First-principles data

[r²SCAN] amorphous InGaZnO4 generated with a cooling rate of 3 K/ps, In atom (neighbours O at 2.05, 2.08, 2.09, 2.26 and 2.45 Å; nearest metal Zn at 2.92 Å; 6.3 Å from the defect) at an O vacancy holding one H (charge 0; as H on metal; the missing O was bonded to 2 In and 1 Ga; nearest metals Ga at 1.7 Å, In at 2.0 Å, In at 2.4 Å, Ga at 3.3 Å and Zn at 3.4 Å) (remark: a learned potential made the glass; it may ionize in a larger cell; this form is never the stable one in HSE06): s-like net spin within the atom's PAW radius = 0.009 electrons, on-site p spin magnetisation within the PAW radius = 0.004 electrons, d-orbital spin population in the atom's PAW sphere = 0.001 electrons